DFT results

Crystal; Space group; Case; Method; Result
V4Ga3; No. 139; -; r2SCAN; largest spin magnetic moment in an atom-centered sphere 1.64 μ_B
Ca2IrPd3Si4; No. 115; 193Ir Mössbauer spectroscopy; r2SCAN; δ(Ir) relative to metallic Ir 0.16 mm/s